DFT results

DFT-PBEsol predicts that Mo_1 on Pd(100) (remark: functionals disagree on its spin) has a closest Pd separation at the diffusion saddle point (lowest-barrier hop) of 2.26 Å, a transition-state height above the clean surface's topmost atom, for the lowest-barrier hop of 1.47 Å, a Bader charge at the transition state of the lowest-barrier hop of 0.76 e and a size of the adatom's Hirshfeld spin moment at the activated state of the easiest hop of 1.85 Bohr magnetons.